Computed values

Calculations on Sb on Ga's site in GaAl7N8 [Cm] (an ordered alloy) with HSE06 yield a shortest Sb–N separation, defect charge +2 of 1.96 Å, an off-center displacement of Sb (charge state +2) of 0.02 Å, a shortest Sb–N separation, defect charge 0 of 2.05 Å, an off-center displacement of Sb (charge state 0) of 0.04 Å, a shortest Sb–N separation, defect charge -1 of 2.10 Å and an off-center displacement of Sb (charge state -1) of 0.24 Å. With DD-RSH-CAM, we obtain for Sb on Sc's site in ScAl7N8 [Cm] (an ordered alloy) a shortest Sb–N separation, defect charge -2 of 2.11 Å and an off-center displacement of Sb (charge state -2) of 0.43 Å.